Simulation summary

DFT-LDA run on GaAl3N4 (C222), neutral Al vacancy (site 2 of 2), under -2.4% of biaxial strain in the (110) plane ({100} on the underlying cubic axes), 32-atom cell (remark: doubtful: the moment doesn't fit the electron count, so bands are partly filled on this k-mesh) finished: total spin magnetic moment of the cell = 0.500 Bohr magnetons, max. atomic spin moment ms = 0.255 Bohr magnetons
DFT-LDA run on SbP (P21) finished: atomic volume = 23.3 A^3/atom
HSE06@PBE run on ZnGeN2 (P21/c), (010) surface, 15.9 Å film finished: VBM depth below vacuum = 6.84 eV
GGA-PBEsol run on AlIn3P2AsSb (Cm) finished: atomic volume = 26.9 A^3/atom
GGA-PBEsol run on CaZnO2 (P3m1), Y_Ca defect (site 1 of 3), 1 in 12 (remark: doubtful) finished: substitution energy = -1.01 eV
GGA-PBEsol run on 211 MAX phase Nb2AlC, (10-10) facet, 8.0 Å film finished: electron work function = 4.20 eV
rSCAN run on In2S3 (R-3c), (0001) facet, 11.7 Å film finished: conduction band minimum below the vacuum level = 5.96 eV
GGA-PBEsol run on TiCo2Al (P4/mmm), (110) facet, 6.2 Å film finished: calculated energy gap = 0.00 eV
r²SCAN run on LuSi2NbO8 (I-4m2) finished: calculated energy gap = 3.19 eV
r²SCAN run on TiMoAl6 (C2/m), Va_Al⁰ defect (next to 8 Al, 1 Mo and 3 Ti), 24-atom cell finished: mean radial displacement of the defect's first coordination shell (positive outward) = -0.038 angstrom, largest displacement of a host atom = 0.160 angstrom
PET-OMAD-S (machine-learned potential) run on FeSi-type RuGe, (001) facet, 12.2 Å film finished: surface energy σ = 1.88 J m⁻²
GGA-PBEsol run on Hg2PBr (R3m), (11-20) facet, 4.3 Å film finished: conduction band minimum below the vacuum level = 3.90 eV
GGA-PBE run on Li2Sb2Se3S (Pm) finished: atomic volume = 24.2 A^3/atom
GGA-PBE run on FeB-type TiSi finished: DOS near EF (about ±0.4 eV) = 0.399 states/eV per atom
GGA-PBEsol run on 4H-SiC finished: a = 3.078 angstrom, c = 10.07 angstrom, crystallographic density Dx = 3.223 g/cm³, mean nearest-neighbour (NN) spacing = 1.884 angstrom, d_min (non-H atoms only) = 1.883 angstrom; vs experiment: a = 3.08, c = 10.082 Å (4H, 298 K), density 3.2 g/cm³ (4-layer polytype, ceramic, sintered, mixed 4H/6H, powder with 1.69 wt% O)
GGA-PBE run on B4N2PAs (P3m1), (11-20) facet, 7.4 Å film (remark: doubtful: the cells may differ in a second way, such as a distortion that only some of them made, so their differences needn't come from the stated change) finished: surface energy σ = -0.61 J m⁻²